First-principles data

SnGe₂Si(110) surface in I-42d, outermost layer Ge, subsurface SnSi, from the bulk band edges by HSE06 hybrid DFT -> VBM depth below vacuum 4.79 eV
C₁₆H₁₂N₂O₅Pb(010) surface in C2/c, outermost layer 2 O, subsurface 2 H, from the bulk band edges by r2SCAN+rVV10 -> VBM depth below vacuum 5.78 eV
KBaFeO3 in Cmce, (001) surface, ending in O over Ba, from the bulk band edges by r2SCAN+U -> VBM depth below vacuum 4.40 eV
WCuBa₂O₆(101) surface in I4/mmm, outermost layer a half layer of Cu, subsurface BaO₂, from the bulk band edges by r2SCAN meta-GGA -> VBM depth below vacuum 4.58 eV
Rb3MnH5 in I4/mcm, (110) surface, ending in Rb2H2 over Rb, from the bulk band edges by r2SCAN meta-GGA -> VBM depth below vacuum 4.05 eV
SnP₂O₇(100) surface in P-1, outermost layer 2 O, subsurface O, from the bulk band edges by HSE06 hybrid DFT -> VBM depth below vacuum 10.22 eV
Sr2SiS4 in P21/m, (10-1) surface, ending in Sr over S, from the bulk band edges by HSE06 hybrid DFT -> VBM depth below vacuum 5.06 eV
FeO(11-1) surface in C2/c, outermost layer O, subsurface 2 Fe, from the bulk band edges by HSE06 hybrid DFT -> VBM depth below vacuum 5.94 eV
monoclinic InVO4 in C2/m, (001) surface, ending in 2 O over In, from the bulk band edges by r2SCAN meta-GGA -> VBM depth below vacuum 7.70 eV
MnCuLaSe₃(100) surface in P2₁/m, outermost layer Se, subsurface Mn, Se and La, from the bulk band edges by HSE06 hybrid DFT -> VBM depth below vacuum 6.04 eV
FeLaCaSbO₆(100) surface in P1, outermost layer 2 O, subsurface O, from the bulk band edges by r2SCAN+U -> VBM depth below vacuum 4.56 eV
Cd4TeSeS2 in I-42m, (001) surface, ending in half a plane of Cd over TeSe, from the bulk band edges by r2SCAN+rVV10 -> VBM depth below vacuum 5.50 eV